An H atom (neighbours Zn at 1.66 Å (which has 4 O), Zn at 1.91 Å (4 O), In at 2.35 Å (4 O); nearest O at 2.60 and 2.82 Å) at an O vacancy holding one H (charge 0; as H on metal; the missing O was bonded to 2 In and 1 Zn; nearest metals In at 2.1 Å, In at 2.2 Å, Zn at 2.8 Å, In at 3.5 Å and Zn at 3.7 Å) in amorphous InZnO_x (In/Zn = 2/1) was studied in HSE06 on r2SCAN geometries (remark: a learned potential made the glass; it may ionize in a larger cell; this form is never the stable one in HSE06), where its s-orbital spin population in the atom's PAW sphere equals 0.007 electrons.
Within LAK on r2SCAN geometries, an O atom (neighbours Ga at 1.89 Å (which has 3 O), Zn at 1.92 Å (4 O), Zn at 2.05 Å (4 O), Ga at 2.29 Å (5 O); 2.84 Å from the defect) at an O vacancy holding one H (charge 0; as H on metal; the missing O was bonded to 3 Ga; nearest metals Ga at 1.9 Å, Ga at 2.0 Å, Ga at 2.4 Å, Zn at 2.9 Å and Zn at 3.4 Å) in amorphous GaZnO_x (Ga/Zn = 1/1) (remark: a learned potential made the glass; it may ionize in a larger cell; this form is never the stable one in HSE06) is found to have a s-orbital spin population in the atom's PAW sphere of 0.005 electrons and a p spin population ρp inside the atom's PAW sphere of 0.036 electrons.
Within LAK on r2SCAN geometries, a Ga atom (neighbours O at 1.81, 1.93, 1.99 and 2.32 Å; H at 1.68 Å; nearest metal Zn at 3.10 Å; 1.68 Å from the defect) at an O vacancy holding one H (charge 0; as H on metal; the missing O was bonded to 3 Ga; nearest metals Ga at 1.7 Å, Ga at 1.9 Å, Ga at 2.2 Å, Ga at 3.0 Å and Zn at 3.4 Å) in a-InGaZnO₄ model prepared by cooling at 3 K/ps (remark: a learned potential made the glass; this form is never the stable one in HSE06) is found to have a s-orbital spin population in the atom's PAW sphere of 0.025 electrons, a p spin population ρp inside the atom's PAW sphere of 0.039 electrons and a d-orbital spin population in the atom's PAW sphere of 0.008 electrons.
A Ga atom (neighbours O at 1.90, 1.91, 1.97, 2.00 and 2.03 Å; H at 2.02 Å; nearest metal Ga at 2.81 Å; 1.86 Å from the defect) at an O vacancy holding one H (charge 0; as H on metal; the missing O was bonded to 3 Ga; nearest metals Ga at 1.9 Å, Ga at 1.9 Å, Ga at 2.5 Å, Ga at 3.3 Å and Ga at 3.5 Å) in amorphous InGaO_x (In/Ga = 1/5) was studied in HSE06 on r2SCAN geometries (remark: a learned potential made the glass; this form is never the stable one in HSE06), where its s-orbital spin population in the atom's PAW sphere equals 0.004 electrons, its p spin population ρp inside the atom's PAW sphere equals 0.004 electrons and its d-orbital spin population in the atom's PAW sphere equals 0.002 electrons.
An In atom (neighbours O at 2.05, 2.10, 2.14, 2.40 and 2.49 Å; nearest metal Ga at 3.15 Å; 2.13 Å from the defect) at an O vacancy holding one H (charge 0; as H on metal; the missing O was bonded to 2 In and 2 Ga; nearest metals Ga at 2.0 Å, In at 2.1 Å, Ga at 2.2 Å, In at 2.2 Å and Zn at 3.4 Å) in amorphous 2:3:1 indium-gallium-zinc oxide was studied in HSE06 on r2SCAN geometries (remark: a learned potential made the glass; it may ionize in a larger cell; this form is never the stable one in HSE06), where its s-orbital spin population in the atom's PAW sphere equals 0.026 electrons, its p spin population ρp inside the atom's PAW sphere equals 0.010 electrons and its d-orbital spin population in the atom's PAW sphere equals 0.003 electrons.
Within HSE06 on r2SCAN geometries, a Ga atom (neighbours O at 1.83, 1.89, 1.94 and 1.99 Å; nearest metal Ga at 2.91 Å; 1.65 Å from the defect) at an O vacancy (charge +1; the missing O was bonded to 3 Ga; nearest metals Ga at 1.6 Å, Ga at 1.8 Å, Ga at 2.1 Å, In at 3.1 Å and Ga at 3.6 Å) in amorphous InGaO_x (In/Ga = 1/2) (remark: a learned potential made the glass; it may ionize in a larger cell; this form is never the stable one in HSE06) is found to have a s-orbital spin population in the atom's PAW sphere of 0.041 electrons, a p spin population ρp inside the atom's PAW sphere of 0.048 electrons and a d-orbital spin population in the atom's PAW sphere of 0.018 electrons.
Within HSE06 on r2SCAN geometries, an O atom (neighbours Ga at 1.89 Å (which has 3 O), Ga at 1.89 Å (4 O), Ga at 1.97 Å (5 O); 2.98 Å from the defect) at an O vacancy holding one H (charge 0; as H on metal; the missing O was bonded to 3 Ga; nearest metals Ga at 1.8 Å, Ga at 2.3 Å, Ga at 2.8 Å, Ga at 3.1 Å and Ga at 3.6 Å) in amorphous Ga2O3 (remark: a learned potential made the glass; this form is never the stable one in HSE06) is found to have a s-orbital spin population in the atom's PAW sphere of 0.008 electrons and a p spin population ρp inside the atom's PAW sphere of 0.069 electrons.
Within HSE06 on r2SCAN geometries, an O atom (neighbours Ga at 1.78 Å (which has 3 O), In at 2.07 Å (6 O), In at 2.22 Å (6 O); H at 2.26 Å; 1.92 Å from the defect) at an O vacancy with one H 3.9 Å away (charge 0; as H on metal; the missing O was bonded to 1 In and 2 Ga; the metals nearest to the vacant site are Ga at 1.4 Å, In at 2.2 Å, In at 2.5 Å, In at 2.6 Å and In at 3.6 Å) in amorphous In-Ga oxide (In:Ga = 3:1) (remark: a learned potential made the glass; this form is never the stable one in HSE06) is found to have a s-orbital spin population in the atom's PAW sphere of 0.004 electrons and a p spin population ρp inside the atom's PAW sphere of 0.091 electrons.
Within LAK on r2SCAN geometries, an In atom (neighbours O at 2.03, 2.04, 2.04 and 2.08 Å; H at 2.20 Å; nearest metal Zn at 3.08 Å; 2.2 Å from the defect) at interstitial H (charge 0; as H on metal; nearest metals Zn at 1.8 Å, In at 2.2 Å, In at 2.8 Å, In at 3.0 Å and Zn at 3.1 Å) in amorphous InZnO_x (In/Zn = 5/1) (remark: a learned potential made the glass; the structure isn't a minimum in HSE06; this form is never the stable one in HSE06) is found to have a s-orbital spin population in the atom's PAW sphere of -0.008 electrons, a p spin population ρp inside the atom's PAW sphere of -0.010 electrons and a d-orbital spin population in the atom's PAW sphere of 0.006 electrons.
Within HSE06 on r2SCAN geometries, a Ga atom (neighbours O at 1.87, 1.87, 1.88 and 1.91 Å; nearest metal Ga at 3.06 Å; 4.56 Å from the defect) at an O vacancy holding one H (charge 0; as H on metal; the missing O was bonded to 2 Ga and 1 Zn; nearest metals Ga at 1.8 Å, Zn at 2.0 Å, Ga at 2.2 Å, Ga at 2.6 Å and Ga at 2.8 Å) in amorphous Ga-Zn oxide (Ga:Zn = 5:1) (remark: a learned potential made the glass; it may ionize in a larger cell; this form is never the stable one in HSE06) is found to have a s-orbital spin population in the atom's PAW sphere of 0.011 electrons, a p spin population ρp inside the atom's PAW sphere of 0.007 electrons and a d-orbital spin population in the atom's PAW sphere of 0.002 electrons.
An O atom (neighbours Ga at 1.87 Å (which has 4 O), Ga at 1.90 Å (5 O), Ga at 1.91 Å (3 O); 4.31 Å from the defect) at an O vacancy holding one H (charge 0; as H on metal; the missing O was bonded to 2 Ga and 2 Zn; nearest metals Zn at 1.9 Å, Ga at 2.0 Å, Zn at 2.4 Å, Ga at 2.4 Å and Zn at 3.4 Å) in amorphous GaZnO_x (Ga/Zn = 2/1) was studied in LAK on r2SCAN geometries (remark: a learned potential made the glass; it may ionize in a larger cell; this form is never the stable one in HSE06), where its s-orbital spin population in the atom's PAW sphere equals 0.013 electrons and its p spin population ρp inside the atom's PAW sphere equals 0.073 electrons.
Within LAK on r2SCAN geometries, an H atom (neighbours Ga at 1.60 Å (which has 3 O), Ga at 2.07 Å (3 O); nearest O at 2.62 and 2.81 Å) at an O vacancy holding one H (charge 0; as H on metal; the missing O was bonded to 2 Ga and 1 Zn; nearest metals Ga at 1.8 Å, Ga at 1.9 Å, Zn at 2.1 Å, Zn at 3.5 Å and In at 3.7 Å) in amorphous 1:4:1 indium-gallium-zinc oxide (remark: a learned potential made the glass; it may ionize in a larger cell; this form is never the stable one in HSE06) is found to have a s-orbital spin population in the atom's PAW sphere of -0.011 electrons.
A Ga atom (neighbours O at 1.84, 1.86 and 1.90 Å; nearest metal Zn at 3.14 Å; 1.94 Å from the defect) with the most spin in its sphere at an O vacancy holding one H (charge 0; as H on metal; the missing O was bonded to 1 In, 1 Ga and 2 Zn; nearest metals Zn at 1.8 Å, Ga at 1.9 Å, Zn at 2.1 Å, In at 2.6 Å and Zn at 3.3 Å) in amorphous 4:2:3 indium-gallium-zinc oxide was studied in r2SCAN meta-GGA (remark: a learned potential made the glass; it may ionize in a larger cell; this form is never the stable one in HSE06), where its s-orbital spin population in the atom's PAW sphere equals 0.115 electrons, its p spin population ρp inside the atom's PAW sphere equals 0.084 electrons and its d-orbital spin population in the atom's PAW sphere equals 0.007 electrons.
An H atom (neighbours Zn at 1.64 Å (which has 3 O), Zn at 1.73 Å (4 O); nearest O at 2.68 and 2.73 Å) at an O vacancy with one H 2.2 Å away (charge 0; as H on metal; the missing O was bonded to 4 Zn; the metals nearest to the vacant site are Zn at 1.5 Å, Zn at 2.3 Å, Zn at 2.9 Å, Zn at 3.1 Å and Zn at 3.2 Å) in amorphous 1:1:4 indium-gallium-zinc oxide was studied in LAK on r2SCAN geometries (remark: a learned potential made the glass; it may ionize in a larger cell; this form is never the stable one in HSE06), where its s-orbital spin population in the atom's PAW sphere equals 0.006 electrons.